First-principles data

When heavily vanadium-doped ZnO (P63mc, 6.25% of the zinc replaced, 2.6×10²¹ dopant atoms/cm³) (periodic dopants in charge state q = 0, undoped lattice parameters from r2SCAN, w/o SOC) is calculated with TASK on r2SCAN geometries (remark: not checked against measurements; dopant states pin the Fermi level, so the carrier count is an estimate), the average position of the lowest majority-spin V d state in the conduction band above E_VBM is 3.72 eV, the Ed,min − EV for the lowest majority-spin V d level in the conduction band is 3.27 eV, the upper band edge of the lowest majority-channel V d state in the conduction band relative to the VBM is 3.95 eV, the electron occupancy of the lowest spin-up (majority) V d level in the conduction band is 13 % and the localization on V of the lowest majority-spin V d level in the CB is 74 %.